Simulation summary

monoclinic Ga4Al2P5As (space group Cm, no. 8) (under biaxial strain of +2% in the (001) plane) was studied in PBE, where its electron effective mass equals 0.28 m0.

Within PBE, trigonal Sr3MgNb2O9 (space group P-3m1, no. 164) (+0.5% uniaxial strain parallel to [11-20]) is found to have an electron effective mass of 0.70 m0.

Within r²SCAN+D4, monoclinic MgZn4O5 (space group C2/m, no. 12) (-1.5% (001) biaxial strain, out-of-plane dimension fixed) is found to have an electron effective mass of 0.26 m0.

Within r²SCAN+rVV10, tetragonal K2TaNbO6 (space group P4/mmm, no. 123) (remark: doubtful) is found to have an electron effective mass of 0.42 m0.

tetragonal HfPbSi2O8 (space group I-4m2, no. 119) was studied in PBE, where its electron effective mass equals 0.34 m0.

tetragonal Sc2S2Se (space group I-4m2, no. 119) was studied in PBE, where its electron effective mass equals 0.31 m0.

monoclinic Na2CO3 was studied in PBE+D3(BJ), where its electron effective mass equals 0.61 m0.

tetragonal Sr2CaHf2O7 (space group I4mm, no. 107) was studied in PBE+U, where its electron effective mass equals 0.52 m0.

trigonal InBN2 (space group P3m1, no. 156) was studied in PBE, where its electron effective mass equals 0.18 m0.

MgGeO3 (space group P4mm) (at 1 GPa) was studied in r2SCAN, where its electron effective mass equals 0.26 m0.

trigonal MgCdZn2S4 (space group P3m1, no. 156) (+0.75% uniaxial strain parallel to [11-20]) was studied in PBE+D3(BJ)+U, where its electron effective mass equals 0.20 m0.

Sn3GeSi2N8 (space group Pm) (+0.5% biaxial strain in the (100) plane) was studied in PBE, where its electron effective mass equals 0.22 m0.

Within PBE, beta-quartz GeO2 is found to have an electron effective mass of 0.38 m0.

SrAl2HfO6 (space group R32) (at 16 GPa) was studied in r2SCAN, where its electron effective mass equals 0.92 m0.

monoclinic Mg3Zn3W2N8 (space group Pm, no. 6) (under biaxial strain of +3% in the (001) plane) was studied in PBEsol, where its electron effective mass equals 1.34 m0.

Within PBEsol, monoclinic Ge3Si3N8 (space group C2, no. 5) (under biaxial strain of -1.5% in the (001) plane) is found to have an electron effective mass of 0.41 m0.

Within TASK, Zn4TeSe3 (space group P-43m) is found to have an electron effective mass of 0.17 m0.

cubic PbTiO3 (space group Pm-3m) (at 4 GPa) was studied in GLLB-SC (remark: doubtful), where its electron effective mass equals 0.85 m0.

Within PBEsol, trigonal Ga3AlN4 (space group P3m1, no. 156) (+1% (10-10) biaxial strain, out-of-plane dimension fixed) is found to have an electron effective mass of 0.19 m0.

Within LAK, trigonal YLiOTe (space group P3m1, no. 156) is found to have an electron effective mass of 0.84 m0.

Within PBE, YGa4N5 (space group R-3m) is found to have an electron effective mass of 0.22 m0.

Within PBEsol, orthorhombic BiScO3 (space group Pnma, no. 62) (+3% uniaxial strain parallel to [100]) is found to have an electron effective mass of 0.54 m0.

Experimentally, unstrained SiC (zincblende, F-43m) has an electron mass of 0.31 m_e. 3C-SiC (-1.5% uniaxial strain parallel to [001]) was studied in PBE (remark: doubtful: the result may have an error that comes from the set-up or the analysis), where its electron effective mass equals 0.30 m0.

Cu2InAlSe4 (space group I-4) (-1.5% uniaxial strain along [100]) was studied in PBEsol (remark: doubtful: the gap is so narrow that the bands may be inverted), where its electron effective mass equals 0.04 m0.

tetragonal WTeO6 (space group P4mm, no. 99) was studied in r2SCAN, where its electron effective mass equals 0.28 m0.

HfZr4O10 (space group R-3m) (at 10 GPa) was studied in PBEsol, where its electron effective mass equals 0.77 m0.

hexagonal Zn2Al2O5 (space group P63/mmc, no. 194) (-3% (10-10) biaxial strain, out-of-plane dimension fixed) was studied in PBEsol, where its electron effective mass equals 0.33 m0.

As measured, TiO2 (anatase, I41/amd) has an electron mass of 1 m_e (approximate). Within SCAN, TiO2-B is found to have an electron effective mass of 2.10 m0.

hexagonal BaSrZr2O6 (space group P-6m2, no. 187) was studied in PBEsol, where its electron effective mass equals 0.90 m0.

Within rSCAN, orthorhombic Pb2BiTaO6 (space group Amm2, no. 38) (+3.38% [001]/[100] shear strain) is found to have an electron effective mass of 0.57 m0.

Within PBE, tetragonal HfTi3S8 (space group I-42m, no. 121) is found to have an electron effective mass of 0.25 m0.

A sheet of YSnSbS4 (on the lattice of ScSnSbS4) was studied in r2SCAN (remark: doubtful: differences from other cells or methods may come from unequal k-meshes, smearings or other settings), where its electron effective mass equals 2.35 m0.